crystal  space group  theory  remark  energy of mixing ΔE_mix (reference states: LaNi₂AsN and LaNi₂PN, both in space group Cmcm) [meV per atom]
La₂Ni₄AsPN₂  No. 38  optB86b-vdW  doubtful: it includes the strain energy of another functional's geometry  -0.423